[DFT (PBE)] NC–Si–CH2–Si–NH2 dimers at −2% strain: strain plus steric repulsion energy = 0.70 eV per dimer, ionization potential (IP) = 5.65 eV
[DFT (PBE)] H-Si(O)-Si-F surface dimer: strain plus steric repulsion energy = 1.23 eV per dimer, ionization potential (IP) = 5.65 eV
[DFT (PBE)] +1%-strained HO–Si(O)(O)–O–Si–Br dimer structure: strain plus steric repulsion energy = 0.28 eV per dimer, ionization potential (IP) = 5.05 eV
[DFT (PBE)] Si–Si(O)(O) dimer capped with F at each end under an applied strain of −0.5%: strain plus steric repulsion energy = 0.91 eV per dimer, ionization potential (IP) = 6.25 eV
[DFT (PBE)] H3C–Si–NH–Si–OCH3 dimers at −1% strain: strain plus steric repulsion energy = 0.65 eV per dimer, ionization potential (IP) = 3.32 eV
[DFT (PBE)] Si(O)–Si dimer bearing H3C on the left and CH3 on the right (+0.72% applied strain): strain plus steric repulsion energy = 1.12 eV per dimer, ionization potential (IP) = 3.91 eV
[DFT (PBE)] F–Si–CH2–Si–Br dimer under +1% strain: strain plus steric repulsion energy = 0.54 eV per dimer, ionization potential (IP) = 5.35 eV
[DFT (PBE)] mixed FSi–SiBr dimer structure (ε = +2%): strain plus steric repulsion energy = 0.15 eV per dimer, ionization potential (IP) = 5.71 eV
[DFT (PBE)] surface of HO–Si(NH)–O–Si–NH2 dimer units strained to ε = −1%: strain plus steric repulsion energy = 0.63 eV per dimer, ionization potential (IP) = 3.79 eV
[DFT (PBE)] −1%-strained H2N–Si(NH)–O–Si–H dimer structure: strain plus steric repulsion energy = 0.89 eV per dimer, ionization potential (IP) = 3.87 eV
[DFT (PBE)] HO–Si(μ-CH2)Si–Cl surface dimer (strain ε = +1.5%): strain plus steric repulsion energy = 0.40 eV per dimer, ionization potential (IP) = 4.85 eV
[DFT (PBE)] H3CO–Si(O)(O)–Si(NH)(O)–NH2 dimer under +1.5% strain: strain plus steric repulsion energy = 1.50 eV per dimer, ionization potential (IP) = 3.10 eV
[DFT (PBE)] H3CO–Si(NH)–O–Si(O)–OCH3 dimer under +2% strain: strain plus steric repulsion energy = 1.01 eV per dimer, ionization potential (IP) = 3.60 eV
[DFT (PBE)] +1.5%-strained HO–Si–Si(O)–Br dimer configuration: strain plus steric repulsion energy = 0.88 eV per dimer
[DFT (PBE)] H2N–Si(μ-CH2)Si–F surface dimer (strain ε = +0.5%): strain plus steric repulsion energy = 0.25 eV per dimer
[DFT (PBE)] HO–Si–NH–Si(O)(O)–OH dimers at −0.5% strain: strain plus steric repulsion energy = -0.01 eV per dimer, ionization potential (IP) = 4.22 eV
[DFT (PBE)] NC–Si–NH–Si(O)(O)–F dimers at −1% strain: strain plus steric repulsion energy = 0.91 eV per dimer, ionization potential (IP) = 6.52 eV
[DFT (PBE)] HO–Si–NH–Si(O)–CH3 surface dimer under +0.5% strain: strain plus steric repulsion energy = 0.58 eV per dimer, ionization potential (IP) = 4.25 eV
[DFT (PBE)] Cl–Si–Si–Cl dimers at +1.5% strain: strain plus steric repulsion energy = 0.11 eV per dimer, ionization potential (IP) = 5.61 eV
[DFT (PBE)] surface of HO–Si(O)–O–Si–NH2 dimer units strained to ε = −1%: strain plus steric repulsion energy = 0.40 eV per dimer, ionization potential (IP) = 3.86 eV
[DFT (PBE)] surface of HCC–Si(NH)–O–Si–OCH3 dimer units strained to ε = −1%: strain plus steric repulsion energy = 1.00 eV per dimer, ionization potential (IP) = 3.40 eV
[DFT (PBE)] O-bridged dimer NC-Si-O-Si-F (ε = +1.5%): strain plus steric repulsion energy = 0.27 eV per dimer
[DFT (PBE)] +0.5%-strained NC–Si(NH)–O–Si–H dimer structure: strain plus steric repulsion energy = 1.06 eV per dimer, ionization potential (IP) = 6.77 eV
[DFT (PBE)] H–Si–(μ-O)–Si(O)–F surface dimer: strain plus steric repulsion energy = 0.60 eV per dimer, ionization potential (IP) = 5.87 eV
[DFT (PBE)] surface of HS–Si–Si(O)–CH3 dimers at a strain of −0.5%: strain plus steric repulsion energy = 1.02 eV per dimer, ionization potential (IP) = 4.50 eV
[DFT (PBE)] H–Si–NH–Si–F dimer under +1% strain: strain plus steric repulsion energy = -0.02 eV per dimer, ionization potential (IP) = 4.56 eV
[DFT (PBE)] Br–Si–(μ-O)–Si(O)–H surface dimer: strain plus steric repulsion energy = 0.86 eV per dimer
[DFT (PBE)] Si(O)(O)–Si dimer bearing HO on the left and NH2 on the right (+0.5% applied strain): strain plus steric repulsion energy = 0.50 eV per dimer, ionization potential (IP) = 4.25 eV
[DFT (PBE)] NC-Si-Si-NH2 dimer structure (ε = +1%): strain plus steric repulsion energy = -0.05 eV per dimer, ionization potential (IP) = 5.79 eV
[DFT (PBE)] H–Si–S–Si–OCH3 dimers at +2% strain: strain plus steric repulsion energy = 0.04 eV per dimer, ionization potential (IP) = 4.32 eV
[DFT (PBE)] Si–NH–Si dimer with HO on the left and NH2 on the right at −1% applied strain: strain plus steric repulsion energy = 0.02 eV per dimer
[DFT (PBE)] Si(O)–CH2–Si dimer capped with chlorine on the left and fluorine on the right at +1.2% strain: strain plus steric repulsion energy = 1.03 eV per dimer, ionization potential (IP) = 5.18 eV